DFT results

| Formula | Space group | Case | Method | Result |
|---|---|---|---|---|
| wurtzite aluminum phosphide | #186 | Sn on the Al site (SnAl), 12.5% Sn-doped | DFT (LDA) | unit cell dimension a 3.893 angstrom; unit cell dimension c 6.306 angstrom; mean distance between the dopant and its 4 nearest neighbours 2.533 angstrom; relative variation of the volume per atom 2.993 % |
| CoCuSi2 | Pmc21 | (010) surface, 5.8 Å film | DFT-PBE | WF 4.04 eV |
| 1T-nickel ditelluride (11-20) surface | - | 9.6 Å thin film | DFT-PBEsol | nearest-neighbor distance averaged over all atoms 2.473 angstrom; distance between the top and bottom atomic planes of the slab 7.715 angstrom; minimum distance between any two atoms 2.445 angstrom |
| TiSi | Cmmm | (100) surface, 5.4 Å film | DFT-PBEsol | electronic DOS in a window of about ±0.2 eV centered on the Fermi energy 0.918 states/eV per atom |